DFT results

compound & symmetry & system & theory & remark & formation energy per atom [eV atom⁻¹] \\
\hline
GeHf$_{2}$ & I4/mcm, no. 140 & - & r2SCAN & - & -0.72 \\
Ir$_{8}$MnRe & P4/m, no. 83 & - & HSE06 & - & -0.14 \\
As$_{12}$Ru$_{4}$Y & Im-3, no. 204 & - & vdW-DF3-opt2 & doubtful: it includes the strain energy of another functional's geometry & -0.42 \\
Au$_{3}$Ni$_{16}$PdV$_{4}$ & P-43m, no. 215 & - & PBEsol & - & -0.09 \\
Pt$_{2}$RhZn & R-3m, no. 166 & - & r2SCAN & - & -0.24 \\
Fe$_{3}$Ni$_{2}$Pt & Pmma, no. 51 & - & HSE06 & doubtful: it includes the strain energy of another functional's geometry & -0.26 \\
SrSbAsO6 & P312 & - & MACE-MPA-0 (machine-learned potential) & - & -2.01 \\
SiTe$_{3}$Y & P-31m, no. 162 & - & MACE-MPA-0+D3(BJ) (machine-learned potential) & - & -0.74 \\
Mg$_{3}$SnZn$_{2}$ & P4/mmm, no. 123 & - & PET-MAD-S 1.6 (machine-learned potential) & - & -0.08 \\
ordered Hf$_{0.6}$Ti$_{0.4}$Se$_{1.6}$Te$_{0.4}$ & Cm, no. 8 & two-dimensional (2D) nanosheet, 1 layer & rev-vdW-DF2 & doubtful: it includes the strain energy of another functional's geometry & -1.12 \\
Ag$_{2}$Ga$_{2}$MgY$_{2}$ & C2/m, no. 12 & - & SG4 & - & -0.43 \\
Hf$_{3}$S$_{2}$Se$_{6}$Ta & P2/m, no. 10 & - & rev-vdW-DF2 & doubtful: it includes the strain energy of another functional's geometry & -1.31 \\
Pb$_{3}$S$_{2}$Se$_{2}$Sn & P4/mmm, no. 123 & - & PET-OMat-S (machine-learned potential) & - & -0.51 \\
GeMg$_{2}$O$_{4}$ & Pnma, no. 62 & - & r2SCAN & - & -2.60 \\
HfTiZr2Se2Te6 & P1 & - & r²SCAN+D3(BJ) & - & -1.10 \\
CuHfTe$_{2}$Ti$_{5}$ & Amm2, no. 38 & - & PET-OMAD-S (machine-learned potential) & - & -0.40 \\
In$_{6}$S$_{2}$Se$_{3}$Te & Cm, no. 8 & - & r2SCAN & doubtful: it includes the strain energy of another functional's geometry & -0.65 \\
C$_{3}$Hf$_{3}$N$_{2}$Nb$_{2}$ & I4/mmm, no. 139 & - & MACE-MPA-0 (machine-learned potential) & - & -1.19 \\
Co$_{5}$Fe$_{3}$ & P3m1, no. 156 & - & PET-OMat-S (machine-learned potential) & - & 0.05 \\
Ba$_{4}$CaGe$_{4}$Mg$_{3}$ & Pm, no. 6 & - & LDA & doubtful: it includes the strain energy of another functional's geometry & -0.63 \\
Br$_{2}$Cl$_{4}$Rb$_{2}$Ti & I4/mmm, no. 139 & - & r2SCAN & - & -2.02 \\
GeSc & I4$_{1}$/amd, no. 141 & - & PBEsol & - & -0.89 \\
In6GaAs2Sb5 & R3m & - & WC & doubtful: it includes the strain energy of another functional's geometry & -0.08 \\
Pd$_{2}$RhSn$_{3}$Y$_{3}$ & P-62m, no. 189 & - & HSE06 & doubtful: it includes the strain energy of another functional's geometry & -1.13 \\
B$_{2}$IrNi$_{3}$ & C2/m, no. 12 & - & r2SCAN & - & -0.23 \\
ordered Ba$_{0.75}$Sr$_{0.25}$TaIr & I4mm, no. 107 & - & PBEsol & - & -0.25 \\
AlCuIrNb & F-43m, no. 216 & - & LDA & doubtful: it includes the strain energy of another functional's geometry & -0.47 \\
Co$_{6}$Ni$_{5}$ & C2/m, no. 12 & - & r2SCAN & doubtful: it includes the strain energy of another functional's geometry & -0.01 \\
Li8ZnCdN4 & P2/m & - & LDA & doubtful: it includes the strain energy of another functional's geometry & -0.53 \\
Hf$_{4}$N$_{4}$Ta & I4/m, no. 87 & - & PBEsol & - & -1.63 \\
ordered Hf$_{0.5}$Ti$_{0.5}$Rh$_{3}$In$_{2}$ & Amm2, no. 38 & - & r²SCAN+rVV10 & doubtful: it includes the strain energy of another functional's geometry & -0.71 \\
Cd$_{3}$Se$_{2}$Te$_{4}$Zn$_{3}$ & Cm, no. 8 & - & PET-OMat-S (machine-learned potential) & - & -0.50 \\